First-principles data

formula  symmetry  system  method  remark  result
BaY2Te3  P-3m1  -  r²SCAN  -  energy width ΔE of the transparent range above the lowest plasmon resonance 0.00 eV; spectral width of the hyperbolic region 0.10 eV; CIE 1976 a,b chroma 23; CIE 1976 lightness (L*) 37; color coordinate a* 15; b* (yellowness/blueness) -17
Ni2TaTe2  P-3m1, trigonal  -  r²SCAN  -  density 8.51 g/cm^3; ΔE vs. competing phases 189 meV/atom; cohesive energy Ec 4.57 eV/atom; N(EF) 0.57 per eV per atom
Pd2K4PoSe2S  Pmm2, orthorhombic  (011) surface plane  r²SCAN+rVV10  -  surface formation energy 0.36 J/m^2
CaTh3C6  R3c  -  r²SCAN  -  incompressibility 102 GPa
Zr6Mg2CN7  Fm-3m, cubic  -  r²SCAN, from the optical spectrum  -  Drude plasma energy ħω_p 5.45 eV
Rh2ZnSe4  Fd-3m, cubic  temperature: 600, bands: hse06, carriers: electrons, doping: 19  perturbation theory (r²SCAN)  -  AMSET input high-frequency relative permittivity 14.4
ZnCuYAs2  P3m1, trigonal  -  HSE  -  calculated smallest valence-to-conduction band separation at the same k-point 1.17 eV
WBO3  R-3c, rhombohedral  -  r²SCAN+U  -  modulus of rigidity 73 GPa; Young's modulus of elasticity 195 GPa
IrV6Si  F4132, cubic  -  r²SCAN  -  modulus of rigidity 119 GPa; Young's modulus of elasticity 305 GPa
Mn2Ba4O7  Cmce, orthorhombic  temperature: 300  r²SCAN  without scattering by spins  κL along the highest-κ direction at 300 K (r2SCAN, BTE) 5.77 W/(m·K); isotopically pure average lattice thermal conductivity at 300 K (r2SCAN, BTE) 5.37 W/(m·K); κ_lat along the a axis at 300 K from the phonon Boltzmann equation in r2SCAN 4.55 W/(m·K); κph(300 K) parallel to b from the Peierls–Boltzmann equation at the r²SCAN level 5.77 W/(m·K); c-axis lattice thermal conductivity at 300 K from the Boltzmann transport equation with r2SCAN 5.75 W/(m·K)
Zn2GeO4  P4122  wavelength: 266, thickness: 1200, diameter: 40, bias: 3, gap: HSE06, bands: semilocal  HSE06, with r²SCAN's spin-orbit correction  -  calculated absorber energy bandgap (Eg) in the photodiode 3.74 eV
LiN3  C2/m, monoclinic  -  r²SCANh, of the electrons alone, at long wavelengths  -  birefringence magnitude 0.525; refractive index (RI) 1.653
SnCo2Hf2Te  P-4m2, tetragonal  (112) surface plane, treated as non-magnetic  r²SCAN+rVV10  -  VBM depth below vacuum 4.15 eV
Nb4Ti4Ba4KRb3O24  R3m, rhombohedral  -  r²SCAN  -  maximum e31,f 19.73 C m⁻²; (e31,f²/ε)_max 180.1 GPa
SrNb2O4  Pbcm  -  r²SCAN  -  modulus of rigidity 80.4 GPa; Young's modulus of elasticity 207 GPa
Pb3GeTe3S  R3m  temperature: 300, bands: hse06, carriers: holes, doping: 19  phonons at Γ and the response to a field (r²SCAN+rVV10)  -  static dielectric constant used in AMSET 44.5; ħω_po 15 meV
Ag2YLi2Te4  P-3m1, trigonal  -  optB86b-vdW  -  density 5.89 g/cm^3; ΔE vs. competing phases 42 meV/atom; N(EF) 0.40 per eV per atom
Ge24Se5  Imm2, orthorhombic  -  r²SCAN  -  modulus of rigidity 21 GPa; Young's modulus of elasticity 54 GPa
SnPo  R3m, rhombohedral  -  HSE  -  calculated smallest valence-to-conduction band separation at the same k-point 0.22 eV
BiHgSe  P-3m1  -  r²SCAN+rVV10  -  incompressibility 25 GPa
Bi2Ge4Te5Se2  Cm, monoclinic  -  HSE  -  calculated smallest valence-to-conduction band separation at the same k-point 0.89 eV
SbAsTe2S  P3m1, trigonal  -  r²SCAN+rVV10  -  modulus of rigidity 19 GPa; Young's modulus of elasticity 48 GPa
ZnHgSi2As4  I-4, tetragonal  gap: own, wavelength: 1064, thickness: 500  r²SCAN with independent particles and HSEsol's gap, where absorption reaches 1 per μm  -  E(α = 1 μm⁻¹) 1.63 eV
Ga2GeS  I-42d, tetragonal  -  r²SCANh  -  electronic contribution to the dielectric constant 10.25; lowest optical phonon frequency ω_opt(Γ) 80 1/cm; ω_max(Γ) with LO–TO splitting 320 1/cm